crystal, system, functional, remark, result
clean h-La₂O₃(0001) surface, "Cl atom (in Cl2HSi; bonded to Si, and to La of the surface; one of 2 alike) of reacted SiHCl3 (split into Cl2HSi (on La and O) and Cl (on La)), surface coverage 0.83 nm⁻²", r2SCAN on r2SCAN+rVV10 geometries, other products may be lower, Cl Bader charge (ground state) -0.77 e; max–min spread in initial-state Cl 2p3/2 chemical shifts among like atoms 0.14 eV
"hydroxylated monoclinic HfO2(001), with 7.6 bridging OH per nm²", "Cl atom (in AlCl2; bonded to Al, and to Hf of the surface; accepting an H bond from O) of reacted AlCl3 (split into AlCl2 (on Hf and O) and Cl (on Hf)), coverage 0.95 per nm²", r2SCAN on r2SCAN+rVV10 geometries, other products may be lower, "Cl Bader charge (ground state) -0.77 e; atoms-in-molecules (AIM) charge on Cl with the core vacancy present and its charge counted -0.01 e; number of electrons gained by the adsorbate on core-hole formation from Bader analysis, which overestimates the charge transfer 0.19"
"bare θ-TaN(0001), ending in Ta", "Cl atom (bonded to 3 Ta of the surface; one of 3 alike) of reacted MoCl5 (split into Cl2Mo (on Ta) and 3 × Cl (on Ta)), surface coverage 1.12 nm⁻²", r2SCAN on r2SCAN+rVV10 geometries, "the surface is metastable, as it has a lower form; other products may be lower", "Cl Bader charge (ground state) -0.66 e; atoms-in-molecules (AIM) charge on Cl with the core vacancy present and its charge counted -0.13 e; number of electrons gained by the adsorbate on core-hole formation from Bader analysis, which overestimates the charge transfer 0.54; max–min spread in initial-state Cl 2p3/2 chemical shifts among like atoms 0.16 eV"
bare TiN (100) substrate, "Cl atom (bonded to Ti of the surface) of reacted SiH3Cl (split into SiH3 (on N and Ti) and Cl (on Ti)), surface coverage 0.86 nm⁻²", r2SCAN on r2SCAN+rVV10 geometries, other products may be lower, "Cl Bader charge (ground state) -0.73 e; atoms-in-molecules (AIM) charge on Cl with the core vacancy present and its charge counted -0.04 e; number of electrons gained by the adsorbate on core-hole formation from Bader analysis, which overestimates the charge transfer 0.36"
"Ir(111), with a quarter layer of O in fcc hollows (2×2)", "Cl atom (bonded to S; one of 2 alike) of intact adsorbed SOCl2, coverage 0.98 per nm²", r2SCAN on r2SCAN+rVV10 geometries, "at best metastable, as a reacted form is lower", "Cl Bader charge (ground state) -0.24 e; atoms-in-molecules (AIM) charge on Cl with the core vacancy present and its charge counted 0.12 e; number of electrons gained by the adsorbate on core-hole formation from Bader analysis, which overestimates the charge transfer 0.77"